Simulation summary

Task: estimate the r2SCAN meta-GGA result for Al5Rh2Ba (Immm).
Answer: first-neighbor distance r(Rh–Al) 2.35 Å and first-neighbor distance r(Ba–Al) 3.57 Å